Calculated properties

AM05 run on PtZn3 in I4/mmm, #139, (1 0 0) surface, thickness t = 7.6 Å finished: N(E) within ~0.2 eV of E_F = 0.329 states/eV per atom
r2SCAN run on LaZr2Ir2 in I4/mmm, #139 finished: N(E) within ~0.2 eV of E_F = 0.739 states/eV per atom
r2SCAN run on NiAgAl3 in R3m finished: N(E) within ~0.2 eV of E_F = 0.437 states/eV per atom
HSE03 run on Pd4Au2Cu5 in C2/m, (100) surface, 12.8 Å film (remark: doubtful) finished: N(E) within ~0.2 eV of E_F = 0.264 states/eV per atom
r2SCAN run on SrZnRhSn2 in P4/nmm, #129 (remark: doubtful) finished: N(E) within ~0.2 eV of E_F = 0.442 states/eV per atom
PBEsol run on YAgSn, film, in (10-10) orientation,, ca. 8 Å thick, outermost silver exchanged for zinc finished: N(E) within ~0.2 eV of E_F = 0.683 states/eV per atom
HSE06 run on EuCuOSe in P4/nmm, (100) surface, 3.9 Å film finished: N(E) within ~0.2 eV of E_F = 0.365 states/eV per atom, degree of spin polarisation around E_F = 74.22 %, highest spin moment of any atom = 6.118 μB
HISS run on Fe4CoSi in P4/mmm, #123, (1 1 0) surface, thickness t = 7.9 Å finished: N(E) within ~0.2 eV of E_F = 0.175 states/eV per atom, degree of spin polarisation around E_F = 35.68 %, highest spin moment of any atom = 3.300 μB
WC run on Pt2AuSn4, film, in (0001) orientation,, around 9 Å in thickness, indices relative to the ordered structure's axes, outermost Sn exchanged for Al (remark: doubtful) finished: N(E) within ~0.2 eV of E_F = 0.546 states/eV per atom
vdW-DF2 run on TaIr5 in Cmmm, #65 finished: N(E) within ~0.2 eV of E_F = 0.708 states/eV per atom
HISS run on CaLaZnIn in F-43m, (110) surface, 5.3 Å film finished: N(E) within ~0.2 eV of E_F = 0.452 states/eV per atom
LDA run on V3Cu in Cmmm, #65, (0 1 0) surface, thickness t = 9.7 Å finished: N(E) within ~0.2 eV of E_F = 1.139 states/eV per atom